Computed values

formula & space group & system & theory & remark & result \\
\hline
Ca2FePbO6 & I4/m & - & CHGNet 0.3.0 (machine-learned potential) & not the ground state & volume 12.9 Å^3/atom \\
BaAu2P4 & Fddd & at 6 GPa & hybrid DFT (HSE06) & - & calculated band gap E$_g$ 0.74 eV \\
Sc4ZrZn5 & P4/mmm & - & PET-OMAD-S (machine-learned potential) & without LO-TO splitting & highest phonon wavenumber at q = 0 (without LO–TO splitting) 208 cm^-1 \\
YNiAg & Pmma & - & DFT (LDA) & doubtful: it includes the strain energy of another functional's geometry & formation enthalpy -0.31 eV atom⁻¹ \\
C$_2$N$_4$O$_4$Te$_3$ & C2/c & - & rVV10 & - & volume 17.3 Å^3/atom \\
ordered ZrSe$_{1.6}$Te$_{0.4}$ & P3m1 & (0001)-plane biaxial strain: -3%, cell clamped out of plane & hybrid DFT (HSE06) & - & calculated band gap E$_g$ 0.00 eV \\
ordered CsCaP$_{0.5}$As$_{0.5}$ & P4mm & - & DFT (r2SCAN) & - & bulk elastic modulus 23 GPa \\
ordered CaCd$_{0.5}$Zn$_{0.5}$Se$_2$ & I$\bar{4}$2m & - & PET-OMat-S (machine-learned potential) & - & bulk elastic modulus 39 GPa \\